orthorhombic CrTiTaO₆ (Cmm2, no. 35) by r²SCAN+U → max. atomic moment 2.43 Bohr magnetons, magnetization 0.00 T, lowest energy among non-FM spin configurations, referenced to FM -4 meV per magnetic atom
orthorhombic CsZr₁₆Se₁₈ (Pmm2, no. 25) by r2SCAN → max. atomic moment 0.33 Bohr magnetons, magnetization 0.00 T, magnitude of the spin polarisation of the Fermi-level density of states 0.00 %, lowest energy among non-FM spin configurations, referenced to FM -14 meV per magnetic atom
Al3Cr4TiO12 (R-3) by r2SCAN → max. atomic moment 2.39 Bohr magnetons, magnetization 0.00 T, lowest energy among non-FM spin configurations, referenced to FM -77 meV per magnetic atom
tetragonal Y₂MnRh₅B₂ (P4/mbm, no. 127) by r2SCAN → max. atomic moment 4.07 Bohr magnetons, magnetization 0.00 T, magnitude of the spin polarisation of the Fermi-level density of states 0.00 %, lowest energy among non-FM spin configurations, referenced to FM -6 meV per magnetic atom
CoPt (P63/mmc) by r2SCAN → max. atomic moment 2.23 Bohr magnetons, magnetization 1.08 T, magnitude of the spin polarisation of the Fermi-level density of states 53 %, lowest energy among non-FM spin configurations, referenced to FM 25 meV per magnetic atom; vs lab value: CoPt (CuAuI type, P4/mmm): ordered moment = 1.6 μB (for Co, ordered); CoPt (L1_0, P4/mmm): saturation magnetisation = 1.01 T
1T-vanadium disulfide by r2SCAN (remark: the magnetic order is undecided) → max. atomic moment 1.06 Bohr magnetons, magnetization 0.21 T, magnitude of the spin polarisation of the Fermi-level density of states 85 %, lowest energy among non-FM spin configurations, referenced to FM 1.7 meV per magnetic atom
CrCoB8 (P2/m) by r2SCAN → max. atomic moment 0.73 Bohr magnetons, magnetization 0.00 T, magnitude of the spin polarisation of the Fermi-level density of states 0.00 %, lowest energy among non-FM spin configurations, referenced to FM -21 meV per magnetic atom
rhombohedral Cr₃VO₆ (R-3, no. 148) by r²SCAN+U → max. atomic moment 2.45 Bohr magnetons, magnetization 0.00 T, lowest energy among non-FM spin configurations, referenced to FM -34 meV per magnetic atom
BaFe3Si3 (P63/m) by r2SCAN → max. atomic moment 2.44 Bohr magnetons, magnetization 0.01 T, magnitude of the spin polarisation of the Fermi-level density of states 7 %, lowest energy among non-FM spin configurations, referenced to FM -55 meV per magnetic atom
VMn2Ir3Au2 (Pmma) by r2SCAN (remark: the magnetic order is undecided) → max. atomic moment 3.99 Bohr magnetons, magnetization 0.00 T, magnitude of the spin polarisation of the Fermi-level density of states 0.00 %, lowest energy among non-FM spin configurations, referenced to FM -107 meV per magnetic atom
monoclinic Rb₅Ce₂GdS₈ (C2/m, no. 12) by r²SCAN+rVV10 (remark: the magnetic order is undecided) → max. atomic moment 6.97 Bohr magnetons, magnetization 0.06 T
tetragonal FeAl₂Te₄ (I-4, no. 82) by r2SCAN → max. atomic moment 3.37 Bohr magnetons, magnetization 0.00 T, lowest energy among non-FM spin configurations, referenced to FM -5 meV per magnetic atom
trigonal cobalt(II) iodate (Co(IO₃)₂) (P3, no. 143) by r²SCAN+U (remark: the magnetic order is undecided) → max. atomic moment 2.62 Bohr magnetons, magnetization 0.00 T, lowest energy among non-FM spin configurations, referenced to FM 0.0 meV per magnetic atom
orthorhombic CaGd₃Tb₄N₈ (Cmmm, no. 65) by r2SCAN (remark: 4f moments left out) → max. atomic moment 6.88 Bohr magnetons, magnetization 0.97 T, magnitude of the spin polarisation of the Fermi-level density of states 90 %, lowest energy among non-FM spin configurations, referenced to FM 12 meV per magnetic atom
trigonal Mo₂CCl₂ (P-3m1, no. 164) by r²SCAN+rVV10 → max. atomic moment 0.77 Bohr magnetons, magnetization 0.00 T, lowest energy among non-FM spin configurations, referenced to FM -56 meV per magnetic atom
triclinic SrMn₃InAl₇Te₁₆ (P1, no. 1) by HSE06 (remark: the magnetic order is undecided) → max. atomic moment 4.55 Bohr magnetons, magnetization 0.06 T, lowest energy among non-FM spin configurations, referenced to FM -1 meV per magnetic atom
double perovskite Eu₂HoTaO₆ by r2SCAN (remark: 4f moments left out) → max. atomic moment 6.65 Bohr magnetons, magnetization 0.00 T, lowest energy among non-FM spin configurations, referenced to FM -3 meV per magnetic atom
orthorhombic AcGe (Cmcm, no. 63) by r2SCAN → max. atomic moment 0.12 Bohr magnetons, magnetization 0.00 T, magnitude of the spin polarisation of the Fermi-level density of states 0.00 %, lowest energy among non-FM spin configurations, referenced to FM -14.5 meV per magnetic atom
FeCo2Sn3 (Cmmm) by PBEsol → max. atomic moment 1.78 Bohr magnetons, magnetization 0.00 T, magnitude of the spin polarisation of the Fermi-level density of states 0.00 %, lowest energy among non-FM spin configurations, referenced to FM -29 meV per magnetic atom
Gd4VO4Se3 (P2/m) by r2SCAN → max. atomic moment 6.84 Bohr magnetons, magnetization 0.00 T, lowest energy among non-FM spin configurations, referenced to FM -21 meV per magnetic atom
tetragonal Ti₅Ni₂Cd₂ (I4/mmm, no. 139) by r2SCAN (remark: the magnetic order is undecided) → max. atomic moment 0.58 Bohr magnetons, magnetization 0.09 T, magnitude of the spin polarisation of the Fermi-level density of states 3 %, lowest energy among non-FM spin configurations, referenced to FM 0.6 meV per magnetic atom
tetragonal Hf₃Zr₃Os₄Tl₃ (I4mm, no. 107) by r2SCAN (remark: the magnetic order is undecided) → max. atomic moment 0.15 Bohr magnetons, magnetization 0.00 T, magnitude of the spin polarisation of the Fermi-level density of states 0.00 %, lowest energy among non-FM spin configurations, referenced to FM -1 meV per magnetic atom
tetragonal CaFe₄Pt₂ (P4₂/mnm, no. 136) by r2SCAN → max. atomic moment 3.10 Bohr magnetons, magnetization 1.29 T, magnitude of the spin polarisation of the Fermi-level density of states 54 %, lowest energy among non-FM spin configurations, referenced to FM 71 meV per magnetic atom
NiSnF8 (C2/m) by r²SCAN+rVV10 → max. atomic moment 0.75 Bohr magnetons, magnetization 0.00 T
orthorhombic Ni₄Nb₂O₉ (Pbcn, no. 60) by r²SCAN+U → max. atomic moment 1.67 Bohr magnetons, magnetization 0.00 T, lowest energy among non-FM spin configurations, referenced to FM -15 meV per magnetic atom
Mn2GeO4 (Imma) by r²SCAN+U → max. atomic moment 4.23 Bohr magnetons, magnetization 0.00 T, lowest energy among non-FM spin configurations, referenced to FM -50 meV per magnetic atom
TiVO4 (I-4) by r²SCAN+U (remark: the magnetic order is undecided) → max. atomic moment 0.79 Bohr magnetons, magnetization 0.19 T, lowest energy among non-FM spin configurations, referenced to FM 0.0 meV per magnetic atom
rhombohedral Co₃Mn₄O₁₄ (R3, no. 146) by r²SCAN+U+rVV10 (remark: the magnetic order is undecided) → max. atomic moment 2.67 Bohr magnetons, magnetization 0.71 T, lowest energy among non-FM spin configurations, referenced to FM 0.0 meV per magnetic atom
orthorhombic Nb₂Mo₂MnBeAlSi (Ima2, no. 46) by r2SCAN → max. atomic moment 2.90 Bohr magnetons, magnetization 0.00 T, magnitude of the spin polarisation of the Fermi-level density of states 0.00 %, lowest energy among non-FM spin configurations, referenced to FM -39 meV per magnetic atom
orthorhombic MnCo₂Pt₃ (Cmmm, no. 65) by r2SCAN → max. atomic moment 3.92 Bohr magnetons, magnetization 0.00 T, magnitude of the spin polarisation of the Fermi-level density of states 0.00 %, lowest energy among non-FM spin configurations, referenced to FM -20 meV per magnetic atom
cubic VCrCo₂ (Fm-3m, no. 225) by r2SCAN → max. atomic moment 2.27 Bohr magnetons, magnetization 1.22 T, magnitude of the spin polarisation of the Fermi-level density of states 76 %, lowest energy among non-FM spin configurations, referenced to FM 57 meV per magnetic atom
HfNbO4 (I-4m2) by r2SCAN (remark: the magnetic order is undecided) → max. atomic moment 0.41 Bohr magnetons, magnetization 0.00 T